Calculated properties

An O atom (of a hydroxyl; neighbours In at 2.19 Å (which has 6 O), In at 2.21 Å (6 O), In at 2.26 Å (6 O); H at 1.021 Å; 1.02 Å from the defect) at interstitial H (charge +1; as a hydroxyl; nearest metals Ga at 2.5 Å, Ga at 2.6 Å, In at 2.6 Å, In at 2.7 Å and In at 2.7 Å) in melt-quenched amorphous InGaZnO₄ (quench rate 3 K/ps) (broadening = 1 eV, energy calibrated to expt. ZnO peak) was studied in r²SCAN with a full core hole (remark: not checked against measurements; a learned potential made the glass), where its peak cross-section of the O K-edge absorption (1st of 2 peaks) equals 0.65 Mb and its peak cross-section of the O K-edge absorption (2nd of 2 peaks) equals 1.43 Mb.
Within PBEsol on HSE06 geometries, a complex of a carbon-on-silicon substitution and a vacancy on the silicon sublattice in quartz (silica) (P3₂21) (q = -3, S = 1/2, approximately C1 symmetry) (remark: HSE06, which gave the structure, may spread the hole too far) is found to have a net spin on all the C atoms of 0.00 electrons, a net spin on all the O atoms of 0.97 electrons and a net spin on all the Si atoms of 0.03 electrons.
The Si-H pair (Si on Al's site and interstitial H) in Al (Fm-3m) (108-site supercell, 2.25 Å apart, sharing 4 host neighbours, H beside 5 Al) was studied in r²SCAN, where its shortest H-Al distance equals 1.90 Å.
Within r²SCAN, a substitutional copper dopant in molybdenum (Im3̄m) is found to have a relaxation volume (216-site supercell) of -3.3 Å³, a distance from the defect atom to the nearest Mo atom of 2.75 Å and a Bader charge of the Cu defect atom of -0.35 e.
Within LDA, wurtzite Al₀.₇₅Sc₀.₂₅N containing 2.08 at.% boron relative to total cations (σ = 0, single SQS configuration, Al₃₅Sc₁₂BN₄₈) (remark: the same calculation in r2SCAN+rVV10 missed its lab check) is found to have an electromechanical coupling kt² of 19.7 %.
A Zn atom (bonded to 4 O; 3.79 Å from the defect) at an O vacancy holding one H (charge -1; as H on metal; the missing O was bonded to 2 In and 2 Zn; nearest metals Zn at 2.0 Å, In at 2.1 Å, In at 2.3 Å, Zn at 2.4 Å and Ga at 2.7 Å) in a-InGaZnO (In:Ga:Zn = 2:1:2) was studied in r²SCAN (remark: not checked against measurements; a learned potential made the glass; it may ionize in a larger cell; metals trap two of the electrons, and in HSE06 such forms are almost never as stable as charge +1; without the cell's charged background, about 0.2 eV higher per unit of positive charge; with the core hole its sign may differ), where its initial-state Zn 1s binding-energy shift (relative to its element's mean in the defect-free film) equals 0.22 eV and its initial-state Zn 1s binding-energy shift (relative to the same atom without the defect) equals 0.08 eV.
Within r²SCAN with semicore states, a Ga atom (bonded to 5 O at 1.87 to 2.11 Å) in amorphous ternary oxide containing indium and gallium in a mole ratio of 1 to 2 (pristine structure from quench run 1) (remark: such values missed their lab check; a learned potential made the glass) is found to have a quadrupole coupling C_Q of ⁷¹Ga of 15.0 MHz.
the gas-phase reaction SiHMe3 + H2O → SiHMe2(OH) + CH4 was studied in r²SCAN-D4//PBE0-D3(BJ) (remark: not checked against measurements; the barrier from the reactants' complex may be much higher), where its activation enthalpy at 298 K (one step, from separated reactants) equals 175.6 kJ/mol.